Computed values

## CrNbS5 [P21/m], (100) surface, ending in S over S and S
r²SCAN+rVV10 results
outer atoms move out from slab middle (S): -0.02 Å